{"compound": "amorphous Al2O3 with 7.2 OH/nm²", "system": "reaction Mo(CO)6 → Mo(CO)5* + CO at a full inhibitor layer of isopropanol (bound by iPrOH + OH* → C3H7O* + H2O; 3.6 per nm²), cell footprint 1.11 nm², gas pressure set to 10 Pa", "method": "transition-state theory on rev-vdW-DF2//r2SCAN+rVV10", "remark": "not checked against measurements; a surface atom is drawn up, over an unknown barrier; from a constrained structure, not a true saddle; one patch of a glass that a learned potential made; the final products' energy is unknown; the slab has a lower form; with estimated vibrations", "log10(r_net / s⁻¹) per site at 150 °C, competing reactions neglected": -50.1, "log10(r_net / s⁻¹) per site at 250 °C, competing reactions neglected": -40.6, "log10(r_net / s⁻¹) per site at 350 °C, competing reactions neglected": -34.1}
{"compound": "clean (001) surface of C54-TiSi2", "system": "reaction Hf(NMe2)4 → Hf(NMe2)3* + NMe2* (Hf(NMe2)4 = tetrakis(dimethylamido)hafnium) at a full inhibitor layer of butanethiol (bound by BuSH → C4H9S* + H*; 5.1 per nm²), cell footprint 1.57 nm², gas pressure set to 10 Pa", "method": "transition-state theory on r2SCAN+rVV10", "remark": "not checked against measurements; a surface atom is drawn up, over an unknown barrier; from a constrained structure, not a true saddle; includes a rearrangement of the surface; other bonds change too; the final products' energy is unknown; the inhibitors move aside, over an unknown barrier; the slab has a lower form; with estimated vibrations", "log10(r_net / s⁻¹) per site at 150 °C, competing reactions neglected": -45.1, "log10(r_net / s⁻¹) per site at 250 °C, competing reactions neglected": -37.9, "log10(r_net / s⁻¹) per site at 350 °C, competing reactions neglected": -32.9}
{"compound": "dehydrated a-SiO2 (1.4 free OH nm⁻², strained and exposed Si)", "system": "reaction O-H* + Ru(tmm)(CO)3 → O-Ru(CO)3(tmm·H)* (Ru(tmm)(CO)3 = tricarbonyl(trimethylenemethane)ruthenium), cell footprint 1.45 nm², gas pressure set to 10 Pa", "method": "transition-state theory on ωB97M-V//r2SCAN+rVV10", "remark": "r2SCAN+rVV10 missed its lab check on sticking probabilities; a lower path may exist; one patch of a glass that a learned potential made; the product can fall back, so it assumes a further step that takes 1 s; the saddle covers only part of the step; the saddle may be that of another motion; the slab has a lower form", "log10(r_net / s⁻¹) per site at 150 °C, competing reactions neglected": -6.1, "log10(r_net / s⁻¹) per site at 250 °C, competing reactions neglected": -5.9, "log10(r_net / s⁻¹) per site at 350 °C, competing reactions neglected": -7.1, "log10(r_net / s⁻¹) per site at 450 °C, competing reactions neglected": -8.0}
{"compound": "bare W(110)", "system": "reaction [I]* + Hf(NMe2)4 → NMe2* + [I]Hf(NMe2)3 (Hf(NMe2)4 = tetrakis(dimethylamido)hafnium) at a full inhibitor layer of iodoethane (bound by EtI → C2H4* + I* + ½ H2; 2.7 per nm²), 1.48 nm² cell, gas at 10 Pa", "method": "transition-state theory on r2SCAN+rVV10", "remark": "not checked against measurements; an unconfirmed saddle; the separated products may be too high; with estimated vibrations", "log10(r_net / s⁻¹) per site at 150 °C, competing reactions neglected": -15.7, "log10(r_net / s⁻¹) per site at 250 °C, competing reactions neglected": -14.0, "log10(r_net / s⁻¹) per site at 350 °C, competing reactions neglected": -12.8}
{"compound": "amorphous Si3N4 with 4.3 NH2 and 4.3 NH per 100 Å² of surface", "system": "reaction N-H* + MoO2Cl2 → N-MoO2Cl* + HCl at a full inhibitor layer of acetylacetone (enol) (bound by Hacac + NH2* → C5H7O2* + NH3; 3.4 per nm²), less one molecule per cell,, cell footprint 1.16 nm², gas pressure set to 10 Pa", "method": "transition-state theory on rev-vdW-DF2//r2SCAN+rVV10", "remark": "not checked against measurements; its edge-sharing tetrahedra may be unusually reactive; one patch of a glass that a learned potential made; the slab has a lower form; with estimated vibrations", "log10(r_net / s⁻¹) per site at 250 °C, competing reactions neglected": -4.6, "log10(r_net / s⁻¹) per site at 400 °C, competing reactions neglected": -3.9, "log10(r_net / s⁻¹) per site at 550 °C, competing reactions neglected": -3.4}
{"compound": "clean ruthenium (0001) surface", "system": "reaction Hf(NMe2)4 → Hf(NMe2)3* + NMe2* (Hf(NMe2)4 = tetrakis(dimethylamido)hafnium) at a full inhibitor layer of iodoethane (bound by EtI → C2H4* + I* + ½ H2; 2.5 per nm²), cell footprint 1.57 nm², gas pressure set to 10 Pa", "method": "transition-state theory on optB88-vdW//r2SCAN+rVV10", "remark": "not checked against measurements; from a constrained structure, not a true saddle; the inhibitors move aside, over an unknown barrier; the product can fall back, so it assumes a further step that takes 1 s; with estimated vibrations", "log10(r_net / s⁻¹) per site at 150 °C, competing reactions neglected": -19.0, "log10(r_net / s⁻¹) per site at 250 °C, competing reactions neglected": -19.2, "log10(r_net / s⁻¹) per site at 350 °C, competing reactions neglected": -19.3}
{"compound": "clean TiN(100)", "system": "reaction [C4H7O]* + Mo(NtBu)2(NMe2)2 → NMe2* + [C4H7O]Mo(NtBu)2(NMe2)* (Mo(NtBu)2(NMe2)2 = bis(tert-butylimido)bis(dimethylamido)molybdenum) at a full inhibitor layer of butanal (bound by butanal → C4H7O* + ½ H2; 5.6 per nm²), less one molecule per cell,, cell footprint 1.78 nm², gas pressure set to 10 Pa", "method": "transition-state theory on optB88-vdW//r2SCAN+rVV10", "remark": "not checked against measurements; a product has no bond to the surface, and might desorb; an unconfirmed saddle; other bonds change too; with estimated vibrations", "log10(r_net / s⁻¹) per site at 150 °C, competing reactions neglected": -22.2, "log10(r_net / s⁻¹) per site at 250 °C, competing reactions neglected": -19.4, "log10(r_net / s⁻¹) per site at 350 °C, competing reactions neglected": -17.4}
{"compound": "bare Cu(111)", "system": "reaction HfCp2Cl2 → Hf(C5H5)2Cl* + Cl* (HfCp2Cl2 = dichlorobis(cyclopentadienyl)hafnium) at a full inhibitor layer of aniline (bound by aniline → C6H6N* + ½ H2; 5.4 per nm²), less one molecule per cell,, 1.48 nm² cell, gas at 10 Pa", "method": "transition-state theory on rev-vdW-DF2//r2SCAN+rVV10", "remark": "not checked against measurements; a product has no bond to the surface, and might desorb; a surface atom is drawn up, over an unknown barrier; from a constrained structure, not a true saddle; the product can fall back, so it assumes a further step that takes 1 s; with estimated vibrations", "log10(r_net / s⁻¹) per site at 150 °C, competing reactions neglected": -34.0, "log10(r_net / s⁻¹) per site at 250 °C, competing reactions neglected": -30.0, "log10(r_net / s⁻¹) per site at 350 °C, competing reactions neglected": -27.3}
{"compound": "amorphous HfO2 with 6.7 OH/nm²", "system": "reaction O-H* + BuCHCH2 → O-(BuCHCH2·H)* (BuCHCH2 = 1-hexene), cell footprint 1.19 nm², gas pressure set to 10 Pa", "method": "transition-state theory on rev-vdW-DF2//r2SCAN+rVV10", "remark": "this method missed its lab check on sticking probabilities; includes a surface proton's move; one patch of a glass that a learned potential made; the product can fall back, so it assumes a further step that takes 1 s", "log10(r_net / s⁻¹) per site at 150 °C, competing reactions neglected": -12.3, "log10(r_net / s⁻¹) per site at 250 °C, competing reactions neglected": -10.9, "log10(r_net / s⁻¹) per site at 350 °C, competing reactions neglected": -11.4, "log10(r_net / s⁻¹) per site at 450 °C, competing reactions neglected": -12.0}
{"compound": "clean molybdenum (110) surface", "system": "reaction Mo(C6H6)2 → C12H11Mo* + H* (by C-H scission), cell footprint 1.12 nm², gas pressure set to 10 Pa", "method": "transition-state theory on r2SCAN+rVV10", "remark": "this method missed its lab check on sticking probabilities; a structure isn't fully relaxed; assumes that the H is carried off; crowded by its periodic images; the adsorbed molecule has a nearly broken bond", "log10(r_net / s⁻¹) per site at 150 °C, competing reactions neglected": 0.5, "log10(r_net / s⁻¹) per site at 250 °C, competing reactions neglected": 2.9, "log10(r_net / s⁻¹) per site at 350 °C, competing reactions neglected": 4.0, "log10(r_net / s⁻¹) per site at 450 °C, competing reactions neglected": 4.1}
{"compound": "hydroxylated monoclinic ZrO2(-111), with 4.5 bridging OH per nm²", "system": "reaction Ru(tmm)(CO)3 → Ru(tmm)(CO)2* + CO (Ru(tmm)(CO)3 = tricarbonyl(trimethylenemethane)ruthenium) at a full inhibitor layer of trimethoxy(propyl)silane (bound by Si(nPr)(OMe)3 + H* → SiC5H13O2* + CH4O; 2.3 per nm²), less one molecule per cell,, 1.33 nm² cell, gas at 10 Pa", "method": "transition-state theory on ωB97M-V//r2SCAN+rVV10", "remark": "not checked against measurements; with estimated vibrations", "log10(r_net / s⁻¹) per site at 150 °C, competing reactions neglected": -8.6, "log10(r_net / s⁻¹) per site at 250 °C, competing reactions neglected": -6.0, "log10(r_net / s⁻¹) per site at 350 °C, competing reactions neglected": -5.1}